Calculations on CsMgScSe3 in P21/m with r2SCAN+rVV10 yield an electron DOS mass mde of 1.8 m₀, a CB effective density of states at 300 K of 6.2e+19 cm^-3, an energy difference between the first and second conduction bands of 0.26 eV, a hole effective mass of 1.1 m₀, a hole DOS mass mdh of 1.2 m₀ and a hole effective density of states (Nv) at 300 K of 3.3e+19 cm^-3.